Within r²SCAN with HSE06 band edges, a C_N center in SrSi7N10 in Pc (at (0.63, 0.13, 0.3), Wyckoff 2a) is found to have a zero-phonon line for electron capture in charge state 0 of 3.54 eV, a relaxation energy for electron capture in charge state 0 of 1.21 eV, an average phonon energy for electron capture in charge state 0 of 75 meV, a lower bound on the Huang–Rhys factor S for electron capture in charge state 0 of 16.1, a classical ΔEb for nonradiative electron capture at charge 0 of 1.13 eV and an emission maximum assuming radiative electron capture by a center of charge 0 of 2.34 eV.

Within r²SCAN with HSE06 band edges, O vacancy in ZnTaO3F in P-1 (site 2i at 0.24 0.31 0.5) (remark: further charges may be stable) is found to have an E_ZPL (hole capture, initial charge 0) of 3.69 eV, an E_rel (h⁺ capture at q = 0) of 2.31 eV, a luminescence band maximum for radiative capture of a hole by the defect with charge 0 of 1.38 eV and an emission bandwidth at 300 K for hole capture by a center of charge 0 of 0.85 eV.